First-principles data

| Formula | Theory | Remark | Length of the breaking Ta-O bond in the transition state [Å] | abs(ν_imag) at the TS, rigid slab [1/cm] | net Bader charge of the adsorbate at the transition state [e] | Zero-point energy contribution to the forward activation barrier [eV] |
|---|---|---|---|---|---|---|
| fragmentation of adsorbed Ta(CH3O)4 into Ta(CH3O)3 and CH3O adspecies on Si-terminated TaSi2(10-12) | rev-vdW-DF2 | - | 3.33 | 138 | -0.96 | -0.01 |
| reaction Ta(CH3OH)N* → TaN* + CH3OH* on N-terminated ε-TaN(10-11) | rev-vdW-DF2 | the barrier may be far too high, as the path may not begin at the reactant's lowest pose | 2.88 | 94 | 0.29 | -0.01 |